crystal	case	theory	remark	net Co deposition per ALD cycle at 400 °C [atoms/nm²]	net Si deposition per ALD cycle at 400 °C [atoms/nm²]
CoSi thermal ALD with alternating CoH(PF3)4 and Si2H6 pulses, CoH(PF3)4 first, on CoSi(100) with mixed Co–Si termination	doses: 10 Pa for 2 s then 100 Pa for 10 s, with 5 s purges	a mean-field microkinetic model on optB88-vdW//rev-vdW-DF2 (worse than guessing on published processes)	this model missed its lab check; growth from the precursor alone may be false; no growth of CoSi, with solid SiP favoured; that may be false, as this functional puts deposition too far uphill; not yet steady	0.022	0.044